ωB97M-V/C-PCM//B3LYP-D4 with no outer waters predicts that [Sn(NH$_{3}$)$_{4}$]²⁺(aq) + NH$_{3}$(aq) ⇌ [Sn(NH$_{3}$)$_{5}$]²⁺(aq) (remark: the same calculation in ωB97M-V/SMD missed its lab check) has a base-10 logarithm of the binding constant K at 25 °C of -1.2.
DLPNO-CCSD(T)/CBS//B3LYP-D4 plus ωB97M-V/SMD solvation with no outer waters predicts that the aqueous equilibrium [Pb(H2O)6]²⁺ + F⁻ ⇌ [PbF(H2O)3]⁺ + 3 H2O (remark: the same calculation in ωB97M-V/SMD missed its lab check; the method's mean absolute error on like measurements is 9.5 log units) has a base-10 logarithm of the binding constant K at 25 °C of 19.9.
ωB97M-V/C-PCM//B3LYP-D4 with no outer waters predicts that the aqueous equilibrium [Mo(H2O)6]³⁺ + H2PO4⁻ ⇌ [Mo(H2PO4)(H2O)5]²⁺ + H2O (ligand, in any protonation state: phosphate) (remark: the same calculation in ωB97M-V/SMD missed its lab check) has a base-10 logarithm of the binding constant K at 25 °C of 17.7.
r²SCAN-D4/SMD//B3LYP-D4 with no outer waters predicts that the aqueous equilibrium [Bi(H2O)8]³⁺ + Cl⁻ ⇌ [BiCl(H2O)7]²⁺ + H2O (remark: the same calculation in ωB97M-V/SMD missed its lab check; the method's mean absolute error on like measurements is 8.8 log units) has a base-10 logarithm of the binding constant K at 25 °C of 12.7.
r²SCAN-D4/SMD//B3LYP-D4 with 12 explicit outer waters predicts that the aqueous equilibrium [Cu(H2O)6]²⁺ + C4H4NO2⁻ ⇌ [Cu(C4H4NO2)(H2O)4]⁺ + 2 H2O (ligand, in any protonation state: succinimidate) (remark: the same calculation in ωB97M-V/SMD missed its lab check; the method's mean absolute error on like measurements is 1.9 log units; a structure keeps a stray imaginary mode) has a base-10 logarithm of the binding constant K at 25 °C of 9.0.
ωB97M-V/SMD//B3LYP-D4 with 12 explicit outer waters plus a DLPNO-CCSD(T) correction found without them gives the complexation reaction [SbF$_{3}$(H$_{2}$O)$_{2}$] + F⁻ ⇌ [SbF$_{4}$(H$_{2}$O)]⁻ + H$_{2}$O in aqueous solution (remark: the same calculation in ωB97M-V/SMD missed its lab check; the method's mean absolute error on like measurements is 2.3 log units) a base-10 logarithm of the binding constant K at 25 °C of 3.7.
r²SCAN-D4/SMD//B3LYP-D4 with no outer waters gives aqueous complex formation ([Zn(H$_{2}$O)$_{6}$]^2+ + C$_{5}$H$_{7}$O$_{2}$^- = [Zn(C$_{5}$H$_{7}$O$_{2}$)(H$_{2}$O)$_{4}$]^+ + 2 H$_{2}$O) (ligand, in any protonation state: acetylacetonate) (remark: the same calculation in ωB97M-V/SMD missed its lab check; the method's mean absolute error on like measurements is 8.8 log units) a base-10 logarithm of the binding constant K at 25 °C of 13.8.
LC-ωPBE-D3(BJ)/SMD//B3LYP-D4 with no outer waters gives the aqueous equilibrium [Bi(H2O)8]³⁺ + C2H6O7P2²⁻ ⇌ [Bi(C2H6O7P2)(H2O)6]⁺ + 2 H2O (ligand, in any protonation state: 1-hydroxyethane-1,1-diphosphonate) (remark: the same calculation in ωB97M-V/SMD missed its lab check; the method's mean absolute error on like measurements is 8.8 log units) a base-10 logarithm of the binding constant K at 25 °C of 20.3.
ωB97M-V/SMD//B3LYP-D4 with no outer waters gives the aqueous complexation reaction [Ru(H$_{2}$O)$_{6}$]2+ + C$_{3}$H$_{4}$N$_{2}$ = [Ru(C$_{3}$H$_{4}$N$_{2}$)(H$_{2}$O)$_{5}$]2+ + H$_{2}$O (ligand, in any protonation state: pyrazole) (remark: this method missed its lab check; the method's mean absolute error on like measurements is 8.1 log units) a base-10 logarithm of the binding constant K at 25 °C of 8.0 and a Δ$_{r}$G⦵(25 °C) of -45.8 kJ mol⁻¹.
r²SCAN-D4/SMD//B3LYP-D4 with 12 explicit outer waters predicts that the aqueous equilibrium [Ni(H2O)6]²⁺ + HS⁻ ⇌ [Ni(HS)(H2O)5]⁺ + H2O (ligand, in any protonation state: sulfide) (remark: the same calculation in ωB97M-V/SMD missed its lab check; the method's mean absolute error on like measurements is 1.9 log units) has a base-10 logarithm of the binding constant K at 25 °C of 5.0.
r²SCAN-D4/SMD//B3LYP-D4 with 12 explicit outer waters predicts that aqueous complex formation ([Cu(H$_{2}$O)$_{6}$]^2+ + C$_{3}$H$_{3}$N$_{2}$^- = [Cu(C$_{3}$H$_{4}$N$_{2}$)(OH)(H$_{2}$O)$_{3}$]^+ + 2 H$_{2}$O) (ligand, in any protonation state: pyrazole) (remark: the same calculation in ωB97M-V/SMD missed its lab check; the method's mean absolute error on like measurements is 1.9 log units) has a base-10 logarithm of the binding constant K at 25 °C of 13.0.
PBE0-D3(BJ)/SMD//B3LYP-D4 with no outer waters predicts that the aqueous complexation reaction [Pd(NH$_{3}$)$_{3}$(H$_{2}$O)]2+ + NH$_{3}$ = [Pd(NH$_{3}$)$_{4}$]2+ + H$_{2}$O (remark: the same calculation in ωB97M-V/SMD missed its lab check; the method's mean absolute error on like measurements is 8.8 log units) has a base-10 logarithm of the binding constant K at 25 °C of 10.3.